Computed values

At the r2SCAN+SOC level, YScI6 (C2) shows a hole-band spin splitting of 0.00 meV and a spin splitting of the conduction band of 0.00 meV.
At the r2SCAN+SOC level, Cs5H2F3 (C2/m) shows a hole-band spin splitting of 0.00 meV, a VB spin-splitting coefficient α of 0.00 eV Å, a spin splitting of the conduction band of 0.00 meV and a SOC-induced spin-splitting parameter α (conduction band) of 0.00 eV Å.
According to r2SCAN+SOC, monoclinic NaLi₂PaS₄ (P2/m, #10) has a hole-band spin splitting of 0.00 meV, a VB spin-splitting coefficient α of 0.00 eV Å, a spin splitting of the conduction band of 0.00 meV and a SOC-induced spin-splitting parameter α (conduction band) of 0.00 eV Å.
According to r2SCAN+SOC, monoclinic CsCO₂N₆ (P2₁/c, #14) has a hole-band spin splitting of 0.00 meV, a VB spin-splitting coefficient α of 0.00 eV Å, a spin splitting of the conduction band of 0.00 meV and a SOC-induced spin-splitting parameter α (conduction band) of 0.00 eV Å.